Relaxed structures from a DFT study of the reaction SiHCl3* → SiCl3* + H* on Si-terminated TaSi2(10-12) precovered with 7.9 CH3 per nm²

They can include metastable forms and reference structures, such as a clean host or a free molecule. Learned potentials proposed many of the starting structures, and made any amorphous part.

A slab (C12H36Si60Ta27), relaxed in rev-vdW-DF2 with the first 45 atoms held:
135
Lattice="14.3049 0 0 -4.6427 10.6756 0 0 0 25" pbc="T T F"
Si 10.787 1.638 6
Si 6.519 2.264 6.038
Si -0.298 5.197 6
Si 9.74 5.822 6.038
Si 2.923 8.755 6
Si -1.344 9.381 6.038
Si 13.721 0.529 6.488
Si 2.636 4.087 6.488
Si 5.857 7.646 6.488
Ta 8.317 0.564 6.88
Si 4.068 1.101 6.86
Ta 11.538 4.123 6.88
Si 7.289 4.66 6.86
Ta 0.454 7.681 6.88
Si 10.509 8.218 6.86
Ta 0.257 3.004 7.31
Ta 3.478 6.563 7.31
Ta 6.698 10.121 7.31
Ta 1.67 0.107 7.74
Ta 4.891 3.665 7.74
Ta 8.112 7.224 7.74
Si 9.069 3.049 7.759
Si -2.015 6.607 7.759
Si 1.205 10.166 7.759
Si 12.182 1.921 8.132
Si 1.098 5.48 8.132
Si 4.319 9.038 8.132
Si 6.761 2.045 8.581
Si 2.493 2.671 8.62
Si 9.981 5.604 8.581
Si 5.714 6.229 8.62
Si -1.103 9.162 8.581
Si 8.935 9.788 8.62
Si 9.695 0.936 9.069
Si -1.389 4.494 9.069
Si 1.831 8.053 9.069
Si 0.042 1.508 9.442
Si 3.263 5.067 9.442
Si 6.483 8.625 9.442
Ta 4.291 0.971 9.461
Ta 7.512 4.53 9.461
Ta 10.733 8.088 9.461
Ta 10.536 3.411 9.891
Ta -0.548 6.97 9.891
Ta 2.672 10.528 9.891
Ta 11.929 0.502 10.252
Si 5.03 3.436 10.297
Si 8.288 7.037 10.304
Ta 4.096 7.65 10.276
Si -2.81 10.576 10.315
Ta 0.883 4.09 10.395
Si 8.177 2.294 10.689
Si 11.367 5.887 10.667
Si 0.322 9.427 10.713
Si 1.728 6.683 11.097
Si 4.902 10.203 11.136
Si 12.804 3.091 11.168
Si 5.933 6.045 11.238
Si 9.138 9.589 11.246
Si 2.646 2.486 11.412
Si 8.892 4.959 11.728
Si -2.227 8.496 11.794
Si 5.634 1.347 11.913
Ta 6.711 8.536 11.943
Ta 0.222 1.341 11.982
Ta 3.567 5.029 11.955
Si -0.808 5.428 12.057
Si 10.378 1.885 12.211
Si 2.509 9.072 12.217
Ta 6.542 3.808 12.291
Ta 3.3 0.193 12.396
Ta 9.752 7.364 12.393
Si 12.129 0.224 12.83
Ta 11.143 4.399 12.764
Si 4.375 7.576 12.841
Ta 0.125 7.879 12.791
Ta 7.98 0.89 12.91
Si 1.256 4.753 13.145
Si 7.354 6.346 13.234
Si 4.231 2.891 13.307
Si -3.681 9.969 13.404
Si 8.805 3.276 13.509
Si -2.234 6.684 13.537
Si 12.62 2.419 13.723
Si 5.218 9.89 13.725
Si 0.953 10.237 13.75
Si 2.347 6.822 13.886
H 9.249 7.787 14.412
H 3.14 0.579 14.559
H 0.977 2.823 14.744
C 9.66 8.822 14.652
C 0.931 3.92 14.836
C -2.379 10.589 14.772
H 10.798 4.458 14.858
H -0.249 7.878 14.895
C 9.722 4.083 14.989
C 6.801 5.967 15.049
C -1.2 7.258 15.045
H 8.741 9.353 14.95
C 8.134 1.051 15.234
C 4.24 2.835 15.223
H -0.058 4.186 15.237
H 5.768 6.323 15.173
H 1.589 0.582 15.333
H 6.829 4.899 15.312
H 9.184 4.954 15.381
H -2.003 9.81 15.442
H 1.707 4.236 15.549
H 10.296 8.648 15.532
C 5.639 9.457 15.544
H 9.11 1.403 15.601
H 7.38 1.768 15.605
C 12.574 1.989 15.609
H 5.211 2.434 15.553
H 4.171 3.874 15.578
H -0.854 6.362 15.581
H 6.477 8.747 15.562
H 7.952 0.1 15.748
H 3.441 2.251 15.699
H -1.79 7.881 15.73
C 0.874 10.211 15.671
H 9.836 3.327 15.778
H 7.442 6.515 15.762
C 2.684 6.711 15.768
H 13.333 1.232 15.861
H 11.586 1.582 15.871
H 3.454 5.964 16.013
H 1.636 9.501 16.026
H -0.103 9.846 16.011
H 3.042 7.69 16.123
H 4.781 8.996 16.057
H 5.924 10.355 16.113
H 5.711 0.499 16.154
H 12.749 2.881 16.228
H 1.767 6.468 16.326
